DFT results

* methylated amorphous SiO2 (a model of SiOCH), with 2.8 Si-CH3 and 1.4 OH per nm², (diisopropylamino)silane adsorbed, 1.45 nm² cell: r²SCAN+rVV10 (remark: one patch of a glass that a learned potential made; the slab may have a lower form) shortest distance from the molecule's N to the surface's H 1.81 Å, net Bader charge of the adsorbed molecule 0.07 e